HSE06 hybrid DFT predicts that Mo3Re5 in P4/mmm has a D(E) averaged from about 0.2 eV below to about 0.2 eV above E<sub>F</sub> of 0.682 states/eV per atom. HSEsol gives Pt<sub>3</sub>Se<sub>7</sub>TeZr in P3m1, #156 (1 GPa) a computed band gap E<sub>g</sub> of 0.0 eV. DFT (PBEsol) predicts that OSiY in R-3m, #166 has a wavenumber of the lowest-lying optical phonon at the Brillouin zone centre (negative if imaginary) of 129.3 cm⁻¹, an energy at which optical absorption first reaches 10 per micrometre of 1.732 eV, a reflectivity at 589 nm of 38.03 %, an index of refraction n for 589 nm light of 3.949, an optical extinction coefficient at a wavelength of 589 nm of 0.999 and an index of refraction n for 193 nm light of 1.542. DFT (PBEsol) gives CdTaNi2 in P4/mmm a second-order elastic constant C<sub>13</sub> of 104.7 GPa, a second-order elastic constant C<sub>33</sub> of 203.6 GPa, a second-order elastic constant C<sub>44</sub> of 57.41 GPa, a ν (Hill average) of 0.331, a longitudinal sound speed in the polycrystalline material of 4.401 km s⁻¹ and a transverse sound velocity v<sub>t</sub> of the polycrystalline aggregate of 2.211 km s⁻¹. M11 gives HfO<sub>5</sub>PbSi in C2/c, #15 ((100) biaxial strain, ε = +1.5%) a computed band gap E<sub>g</sub> of 10.0 eV. PET-OMat-S (machine-learned potential) gives Nb<sub>5</sub>V<sub>4</sub> in I4/mmm, #139 (remark: without LO-TO splitting) a top zone-centre optical mode of 209 cm⁻¹. DFT (PBE) gives As<sub>7</sub>Co<sub>3</sub>Mn<sub>9</sub>Tm<sub>2</sub> in Pm, #6 a formation energy from the elements of -0.4 eV atom⁻¹. optB86b-vdW predicts that FeSe<sub>2</sub>Tl in C2/m, #12 (-1% axial strain in the [010] direction) (remark: not the ground state; doubtful) has a D(E) averaged from about 0.2 eV below to about 0.2 eV above E<sub>F</sub> of 0.670 states/eV per atom. vdW-DF-C09 predicts that Br<sub>5</sub>MnMo in C2/c, #15 has a net magnetic moment μ of 0.3 Bohr magnetons per atom. r2SCAN meta-GGA predicts that Co3PtCu in R3m (at 10 GPa) has a relative volume variation of -4.327 %. r2SCAN meta-GGA gives AtBa<sub>2</sub>NaO<sub>6</sub> in Fm-3m, #225 (under uniaxial strain of -3.6% in the [001] direction, other dimensions fixed) a computed band gap E<sub>g</sub> of 1.7 eV. LAK predicts that GaO<sub>8</sub>P<sub>2</sub>Sr in C2/m, #12 has a D(E) averaged from about 0.4 eV below to about 0.4 eV above E<sub>F</sub> of 0.618 states/eV per atom. rSCAN predicts that PbTe<sub>2</sub>Zn in R3m, #160 ((0001) biaxial strain, ε = +2%) has a hole eff. mass (directional harmonic avg.) of 0.434 m0. HSE06 hybrid DFT gives GeI<sub>4</sub>Tl<sub>2</sub> in I4/mmm, #139 (constrained to the Cs<sub>2</sub>GeI<sub>4</sub> lattice) a computed band gap E<sub>g</sub> of 1.2 eV. MACE-MPA-0 (machine-learned potential) predicts that Al<sub>3</sub>Hf<sub>2</sub>Zr<sub>2</sub> in P6/mmm, #191 has a second-order elastic constant C<sub>44</sub> of 40.03 GPa, a ν (Hill average) of 0.298, a longitudinal sound speed in the polycrystalline material of 4.855 km s⁻¹, a transverse sound velocity v<sub>t</sub> of the polycrystalline aggregate of 2.604 km s⁻¹ and a Debye temperature (elastic) of 322.2 K. MACE-MPA-0 (machine-learned potential) gives PbS<sub>3</sub>Zr in Pm-3m, #221 a formation energy from the elements of -0.9 eV atom⁻¹. DFT (PBEsol) predicts that B<sub>2</sub>Co<sub>3</sub>Sc in P6/mmm, #191 has a formation energy from the elements of -0.6 eV atom⁻¹. OFR2 gives La8IrRuZn6 in Cmmm a D(E) averaged from about 0.4 eV below to about 0.4 eV above E<sub>F</sub> of 0.775 states/eV per atom. PET-OMat-S (machine-learned potential) predicts that HfIn<sub>5</sub>Ir in P4/mmm, #123 has an isotropic shear modulus μ (Hill approximation) of 30.09 GPa, a VRH Young's modulus of 80.62 GPa, a second-order elastic constant C<sub>11</sub> of 138.0 GPa, a second-order elastic constant C<sub>12</sub> of 46.19 GPa, a second-order elastic constant C<sub>13</sub> of 68.49 GPa and a second-order elastic constant C<sub>33</sub> of 111.0 GPa. LAK predicts that Ge<sub>2</sub>SeTe in Cm, #8 (remark: doubtful: it includes the strain energy of another functional's geometry) has a formation energy from the elements of 0.0 eV atom⁻¹. DFT (PBEsol) predicts that Ir3Si in I4/mcm has a mean atomic volume of 14 Å3/atom. DFT (PBEsol) gives Al<sub>2</sub>BInN<sub>4</sub> in P3m1, #156 a wavenumber of the lowest-lying optical phonon at the Brillouin zone centre (negative if imaginary) of 85.69 cm⁻¹. DFT (PBEsol) gives F<sub>12</sub>Na<sub>2</sub>OsRu in C2, #5 an a-axis lattice constant of 11.22 Å, a b of 9.021 Å, a c-axis length of 5.228 Å, a volumetric mass density of 4.010 g/cm^3, a mean nearest-neighbor separation of 1.934 Å and an interaxial angle β in the conventional cell of 117.7 degrees. CAM-B3LYP gives Al<sub>2</sub>As<sub>2</sub>Ca in R-3m, #166 a computed band gap E<sub>g</sub> of 3.4 eV.